V4Mn3Cu [Im-3m] by r2SCAN => ρ_calc 6.73 g/cm^3, E_compound − E_competing phases 84 meV per atom, crystal binding energy relative to isolated atoms 4.12 eV per atom, total DOS at the Fermi energy 0.62 per eV per atom
CaFe2Cl6 [C2/m] by r²SCAN+U+rVV10 => ρ_calc 2.85 g/cm^3, E_compound − E_competing phases 26 meV per atom
HfMnFe [Imma] by r2SCAN => ρ_calc 10.96 g/cm^3, E_compound − E_competing phases 59 meV per atom, crystal binding energy relative to isolated atoms 4.92 eV per atom, total DOS at the Fermi energy 0.57 per eV per atom
Os2Be [Pnma] by r2SCAN => ρ_calc 17.83 g/cm^3, E_compound − E_competing phases 333 meV per atom, crystal binding energy relative to isolated atoms 6.53 eV per atom, total DOS at the Fermi energy 0.80 per eV per atom
CaNi2P2 [I4/mmm] by PBE => ρ_calc 5.06 g/cm^3, E_compound − E_competing phases -65 meV per atom, crystal binding energy relative to isolated atoms 4.55 eV per atom, total DOS at the Fermi energy 0.43 per eV per atom
CuVSe3 [Pnma] by r²SCAN+D4 => ρ_calc 5.80 g/cm^3, E_compound − E_competing phases 64 meV per atom, total DOS at the Fermi energy 0.17 per eV per atom
Ta2Re [I4/mmm] by PBE => ρ_calc 17.86 g/cm^3, E_compound − E_competing phases -63 meV per atom, crystal binding energy relative to isolated atoms 8.38 eV per atom, total DOS at the Fermi energy 0.37 per eV per atom
FeTiSiO5 [Cc] by r²SCAN+U => ρ_calc 3.84 g/cm^3, E_compound − E_competing phases 15 meV per atom
LaAuSb [P63/mmc] by r2SCAN => ρ_calc 9.32 g/cm^3, E_compound − E_competing phases 1 meV per atom, total DOS at the Fermi energy 0.04 per eV per atom
V3ClF5 [Cmmm] by r2SCAN => ρ_calc 3.84 g/cm^3, E_compound − E_competing phases 24 meV per atom, crystal binding energy relative to isolated atoms 4.99 eV per atom
RbLaO2 [R-3m] by r2SCAN => ρ_calc 5.38 g/cm^3, E_compound − E_competing phases -117 meV per atom, crystal binding energy relative to isolated atoms 5.42 eV per atom
SmErCl6 [P-6] by r2SCAN => ρ_calc 4.54 g/cm^3, E_compound − E_competing phases 31 meV per atom